Calculated properties

Compound  Space group  Case  Theory  Remark  Result
(100) Ag2GeMgS4 surface  I-4  14.1 Å film  r2SCAN+rVV10  -  E_surf 0.77 J m-2
HgO2Sr  R-3m  -  r²SCAN  -  computed widest band gap in the vicinity of the Fermi level 2.689 eV; computed electronic gap between occupied and empty levels 2.689 eV
Hf9O3Re4  P6_3/mmc  neutral N interstitial, 32-atom cell  GGA-PBEsol  doubtful: a label or description may not fit the structure that was computed  N(E) within ~0.4 eV of E_F 0.598 states/eV per atom
bunsenite (NiO)  -  Au replacing Ni, 12.5% Au  r2SCAN+rVV10  not the ground state  total magnetic moment per cell 13 μ_B; largest on-site spin moment 1.703 μ_B